First-principles data

Crystal	Case	Theory	Remark	Result
Si-O scission by HF(aq) + H₃O⁺(aq) in Si(OH)₃-OTi(OH)₃ (Ti silicate cluster)	associative route in 1 M pre-associated etchant with 3 extra explicit solvent waters	ωB97M-V/SMD//B3LYP-D4	this method missed its lab check; the metal has fewer neighbors than in many solids, so may react far more easily than its film; the metal may hold too few waters; forms with a further bridge, which can be much lower, were left out	gas-phase electronic contribution to ΔG‡ at 25 °C -9.4 kJ/mol; solvation contribution to the Gibbs free energy of activation (implicit solvent, 25 °C) 35.6 kJ/mol; zero-point energy contribution to the Gibbs free energy of activation at 25 °C 0.7 kJ/mol; thermal enthalpy contribution to the Gibbs free energy of activation at 25 °C -2.3 kJ/mol; entropic barrier −TΔS‡ at 25 °C 5.2 kJ/mol
AlI₃ adsorbed on the Cl-precovered (6.6 nm⁻²), Al/Co-terminated CoAl(110) surface	surface cell area 0.91 nm²	rev-vdW-DF2	the layer rearranges into a higher form than its reference, and a lower one may exist	minimum adsorbate–surface Al–Co distance 2.52 Å; shortest Al_ads–Al_surf distance 2.82 Å; minimum adsorbate–surface I–Co distance 2.59 Å; minimum adsorbate–surface I–Al distance 2.79 Å; longest intra-adsorbate Al-I bond length 2.99 Å
amorphous In-Ga-O with In:Ga = 1:5	O atom (bonded to 1 In and 2 Ga; 2.54 Å from the defect) at an O vacancy (charge 0; the missing O was bonded to 3 Ga; nearest metals Ga at 1.9 Å, Ga at 2.2 Å, Ga at 2.4 Å, Ga at 2.6 Å and Ga at 3.9 Å)	r2SCAN meta-GGA	such values missed their lab check; a learned potential made the glass	oxygen-17 quadrupolar coupling C_Q 5.90 MHz; EFG asymmetry parameter η 0.27
the aqueous cleavage of the Si-H bond of Si-H at a corner of a ten-atom cage cut from silicon and capped with H, as on a (111) face (a cluster model of silicon) by NH2O⁻	3 further explicit waters, etchant at 1 mol/L, associative path	LC-ωPBE-D3(BJ)/SMD//B3LYP-D4	this method missed its lab check	ΔG‡ at 25 °C (maximum rise in G from the reactants or any prior minimum) 112.3 kJ/mol; log10 of the Eyring rate constant per bond (s⁻¹) at 25 °C and 1 M etchant -6.9
a-In–Ga–Zn–O with cation ratio In:Ga:Zn = 1:3:2	O atom (neighbours Ga at 1.83 Å (which has 4 O), Ga at 1.89 Å (4 O), Zn at 2.18 Å (5 O), In at 2.50 Å (6 O); 3.86 Å from the defect) at an O vacancy (charge +2; the missing O was bonded to 3 Ga; nearest metals Ga at 1.9 Å, Ga at 2.1 Å, Ga at 2.4 Å, Ga at 3.3 Å and Ga at 3.3 Å)	r²SCAN with a full core hole	such values missed their lab check; a learned potential made the glass; includes a lasting rearrangement of the glass	O K-edge XANES onset shift (same atom, with defect minus without) -0.08 eV; O K-edge XAS centroid shift vs. the same atom in the defect-free structure -0.45 eV
the gas-phase protolysis Al(CH3CH(CH3)O)(CH3)2 + CH3OH → Al(CH3CH(CH3)O)(CH3O)(CH3) + CH4	-	PBE0-D3(BJ)//ωB97X-D3(BJ)	the same calculation in ωB97M-V missed its lab check on activation energies	singlet TS enthalpy relative to isolated reactants (T = 298 K) -22.9 kJ/mol
a-In–Ga–Zn–O with cation ratio In:Ga:Zn = 3:2:1	H atom (neighbours Ga at 1.78 Å (which has 4 O), In at 1.85 Å (5 O); nearest O at 2.32 and 2.47 Å) at an O vacancy holding two H (charge 0; as two H on metals; the missing O was bonded to 2 In, 1 Ga and 1 Zn; nearest metals Zn at 1.7 Å, Ga at 2.0 Å, In at 2.8 Å, In at 2.8 Å and In at 3.2 Å)	r2SCAN meta-GGA	such values missed their lab check, which had only other elements; a learned potential made the glass; includes a lasting rearrangement of the glass	C_Q(²H) 0.070 MHz; EFG asymmetry parameter η 0.11
Mo substituting for Ni at the Σ3 (111)[1-10] symmetric tilt grain boundary in CsCl-type NiAl	GB solute coverage = 7.04 atoms nm⁻²	PBEsol + Landauer transport	the same calculation in r2SCAN missed its lab check on pure metals' clean boundaries; may not be converged	RA_doped − RA_clean -0.031 fΩ m²; areal resistance 0.648 fΩ m²; average electron reflection coefficient 41.2 %; areal Landauer conductance 0.6364 ×10¹⁵ S/m²